{"formula": "double perovskite Ba₂CoMoO₆", "xc": "MACE-MPA-0 (machine-learned potential)", "G_VRH [GPa]": 30.39, "E_VRH [GPa]": 83.47, "elastic tensor component C11 [GPa]": 124.0, "elastic tensor component C12 [GPa]": 103.0, "elastic tensor component C44 [GPa]": 59.76, "Voigt-Reuss-Hill Poisson ratio ν_VRH": 0.373}
{"formula": "LuInOSe₂", "sg": "P4/nmm, No. 129", "xc": "PBEsol+D3(BJ)", "calculated E_gap [eV]": 0.48}